With r2SCAN+U, we obtain for orthorhombic Mn2FeAsO8 [Immm, orthorhombic] a calculated density of 5.36 g/cc and a ΔE vs. competing phases of 16 meV/atom.
Calculations on hexagonal CaRh3B2 [P6/mmm, hexagonal] with DFT (r2SCAN) yield a calculated density of 7.88 g/cc, a ΔE vs. competing phases of -10 meV/atom, a cohesive energy of 5.82 eV atom⁻¹ and a density of states at the Fermi level of 0.18 per eV per atom.
Calculations on trigonal Lu3SeI7 [P3m1, trigonal] with rev-vdW-DF2 yield a calculated density of 5.98 g/cc and a ΔE vs. competing phases of 19 meV/atom.
Calculations on tetragonal KRuN [P4/nmm, tetragonal] with r2SCAN+rVV10 yield a calculated density of 3.95 g/cc, a cohesive energy of 3.99 eV atom⁻¹ and a density of states at the Fermi level of 0.369 per eV per atom.
Calculations on monoclinic Cu2GeS3 with r2SCAN+rVV10 yield a calculated density of 4.54 g/cc, a ΔE vs. competing phases of 8 meV/atom and a cohesive energy of 4.01 eV atom⁻¹. Measurements on it find a density of 4.36 g/cm³.
With r2SCAN+U, we obtain for monoclinic V6O13 [C2/m, monoclinic] a calculated density of 3.92 g/cc, a ΔE vs. competing phases of -7 meV/atom and a density of states at the Fermi level of 0.10 per eV per atom. As measured, it has a density of 3.92 g/cm³.
With DFT (r2SCAN), we obtain for K2CuCl4 [I4/mmm] a calculated density of 2.30 g/cc, a ΔE vs. competing phases of 2 meV/atom and a cohesive energy of 3.16 eV atom⁻¹.
Calculations on rhombohedral Ca4FeO5 [R-3m, rhombohedral] with DFT (r2SCAN) yield a calculated density of 3.83 g/cc, a ΔE vs. competing phases of 73 meV/atom and a cohesive energy of 5.52 eV atom⁻¹.
Calculations on hexagonal Rb3Zr2Cl9 [P6_3/mmc, hexagonal] with r2SCAN+rVV10 yield a calculated density of 3.21 g/cc, a ΔE vs. competing phases of 14 meV/atom and a cohesive energy of 4.13 eV atom⁻¹.
With DFT (r2SCAN), we obtain for Cs2PdCl6 [Fm-3m] a calculated density of 3.54 g/cc, a ΔE vs. competing phases of -65 meV/atom and a cohesive energy of 2.93 eV atom⁻¹.
With DFT (r2SCAN), we obtain for orthorhombic TaWCN [Pmm2, orthorhombic] a calculated density of 15.31 g/cc, a ΔE vs. competing phases of 30 meV/atom, a cohesive energy of 7.82 eV atom⁻¹ and a density of states at the Fermi level of 0.12 per eV per atom.
With DFT (r2SCAN), we obtain for rhombohedral Li2ZrTeO6 [R3, rhombohedral] a calculated density of 5.10 g/cc, a ΔE vs. competing phases of -2 meV/atom and a cohesive energy of 5.12 eV atom⁻¹.
With DFT (r2SCAN), we obtain for cubic ScMnNi2 [Fm-3m, cubic] a calculated density of 6.44 g/cc, a ΔE vs. competing phases of 37 meV/atom, a cohesive energy of 4.50 eV atom⁻¹ and a density of states at the Fermi level of 0.82 per eV per atom.
Calculations on Na4LiAu3O4 [Pmn21] with DFT (r2SCAN) yield a calculated density of 6.36 g/cc and a cohesive energy of 3.41 eV atom⁻¹.
With DFT (r2SCAN), we obtain for tetragonal K2BeFeO4 [I-4, tetragonal] a calculated density of 3.29 g/cc and a cohesive energy of 4.62 eV atom⁻¹.
Calculations on AgGaCl5 [P-1] with r2SCAN+rVV10 yield a calculated density of 2.97 g/cc, a ΔE vs. competing phases of 24 meV/atom and a cohesive energy of 2.84 eV atom⁻¹.